Calculated properties

BaTa2V2O11 (space group R-3m) / PBE+U / lattice parameter a: 5.626 angstrom / c-axis length: 28.51 angstrom
W2MoS5Se (space group Cm, No. 8), +2% uniaxial strain along [010], other dimensions held / GFN1-xTB (tight binding) (remark: doubtful) / CBM effective mass: 0.83 m_0
Hf4Se5Te3 (space group Cm, No. 8), Cm order with 46% unlike pairs / r2SCAN / near-Fermi-level density of states (DOS, window half-width ≈ 0.4 eV): 0.117 states/eV per atom
GaAl5PAs5 (space group Cm, No. 8) / r2SCAN / D_calc: 3.765 g/cc / average nearest-neighbor distance ⟨dNN⟩: 2.429 angstrom / lattice parameter a: 17.38 angstrom / cell parameter along the b axis: 3.989 angstrom / c-axis length: 7.977 angstrom / conventional unit cell angle β: 103.3 deg
CaVS3 (space group P4mm), no spin / LDA (remark: doubtful: it includes the strain energy of another functional's geometry) / energy difference E − EFM (reference initialized as FM): 80.39 meV per V atom
Al3As2Sb (space group I-4m2, No. 119) / AM05 / calculated band gap Eg: 1.15 eV
InScO3 (space group C2/m, No. 12), on the lattice of InGaO3 / PBE / average nearest-neighbor distance ⟨dNN⟩: 2.024 angstrom / avg. NN distance at the Sc site (6 neighbors): 2.122 angstrom
Sr3ZnNb2O9 (space group P-3m1, No. 164) / r2SCAN+rVV10 / heat of formation: -3.06 eV atom⁻¹
GeBi2Te4 (space group R3m), +1.5% biaxial strain in the (0001) plane / GFN1-xTB (tight binding) / elastic strain energy: 2.198 meV atom⁻¹ / mean biaxial stress (tension positive): 0.819 GPa
NiV2O6, 2D form / PBEsol+U / largest atomic spin magnetic moment: 1.641 μB
Rb2CuBiCl6 (space group P-3m1, No. 164) / PBEsol / lattice parameter a: 7.210 angstrom / c-axis length: 6.198 angstrom / D_calc: 3.905 g/cc / average nearest-neighbor distance ⟨dNN⟩: 2.761 angstrom
Li3Co2NiO6 (space group C2/m, No. 12), -0.8% biaxial strain in the (001) plane / PBEsol / V/N: 8.0 Å^3/atom